HSE06 predicts that Cr on Al's site in luzonite Ga3AlAs4 (space group P-43m) (an ordered alloy) (remark: this method missed its lab check) has a highest thermodynamically stable charge state of 1 e and a minimum stable charge state of -1 e.